Simulation summary

formula; symmetry; system; method; remark; result; experimental value
YGe2; P6/mmm; on the lattice of YSi2; MS2; -; calculated E_gap 0.00 eV; unstrained YGe2 (Cc (tetragonal), I41/amd): band gap 0 eV (a metal, no gap)
rhombohedral Cd3HgS3Te; R3m, #160; -; vdW-DF; -; electron effective mass m* 0.05 mₑ; -
rhombohedral MgSc2HfO6; R-3, #148; -; GGA-PBEsol; -; K_0 123 GPa; -
1T-hafnium diselenide; -; +1.5% shear strain between [1-100] and [0001]; MACE-MPA-0+D3(BJ) (machine-learned potential); -; lowest optical phonon frequency at Γ (imaginary shown as negative) 121.1 cm^-1; -
Cr2Co; Fd-3m; -1% biaxial strain in the (111) plane; HSE; doubtful: the average over energy may be far from the value at the Fermi level itself, and can even change the other way; near-Fermi-level density of states (DOS, window half-width ≈ 0.2 eV) 0.474 states/eV per atom; -
orthorhombic ZrTa2C; Cmmm, #65; -; HSE; doubtful: the cell is unstable against strain in DFT; "VRH shear modulus G 58.97 GPa; VRH Young's modulus 160.2 GPa; Hill-averaged Poisson ratio 0.359; longitudinal sound velocity v_l (polycrystalline) 4.738 km/s; transverse elastic wave velocity in the polycrystal 2.224 km/s; θ_D^el 294.6 K"; -
tetragonal Zr2TiRh3; P4/mmm, #123; -; GGA-PBEsol; -; mean atomic volume 16.2 Å³ per atom; -
rhombohedral Hg2Zn3Se4Te; R3m, #160; at 4 GPa; r2SCANh; -; calculated E_gap 0.77 eV; -